DFT results

| crystal | case | functional | remark | result |
|---|---|---|---|---|
| ZrO2:Ce in the polar orthorhombic phase at 12.5% cation substitution, the dopants filling adjacent (100) cation planes in turn | σ = 0, Zr28Ce4O64 cell, uniform +P → tetragonal → −P switching | r²SCAN+rVV10 | - | volume per cation site (at the transition state) 34.84 Å³; theoretical band gap (at the transition state) 2.48 eV |
| amorphous InGaZnO4 (cooled at 3 K/ps) | O atom (bonded to 3 In and 1 Zn; 2.59 Å from the defect) at an O vacancy holding two H (charge +2; as one H on metal and a hydroxyl; the missing O was bonded to 2 In and 1 Zn; nearest metals In at 2.1 Å, Zn at 2.1 Å, In at 2.2 Å, Ga at 2.9 Å and Zn at 3.4 Å) | DFT (r2SCAN) | not checked against measurements; a learned potential made the glass; without the cell's charged background, about 0.2 eV higher per unit of positive charge; with the core hole its sign may differ | initial-state O 1s binding-energy shift (relative to its element's mean in the defect-free film) -0.16 eV; initial-state O 1s binding-energy shift (relative to the same atom without the defect) 0.17 eV |
| clean c-TaN(100) with a distorted structure | Cl atom (in ClH2Si; bonded to Si, and to Ta of the surface) of reacted SiH2Cl2 (split into ClH2Si (on Ta) and Cl (on Ta)), θ = 0.65 nm⁻² | r²SCAN on r²SCAN+rVV10 geometries | the thin slab distorts; the surface is metastable, as it has a lower form; other products may be lower | Bader charge of Cl (ground state) -0.73 e; Bader charge of Cl (with the core hole, counting its charge) -0.08 e; adsorbate's gain of Bader electrons with the core hole (which overstates the charge transfer) 0.50 |
| AlMe2(OiPr) adsorbed on hydroxylated bixbyite Y2O3(111), with 3.1 bridging OH per nm² | non-dissociative adsorption, θ = 0.52 nm⁻² | HSE06-D3//r²SCAN+rVV10 | not checked against measurements; counts from the monomer, though the vapour can be largely dimers | adsorption energy (negative if bound) -3.77 eV |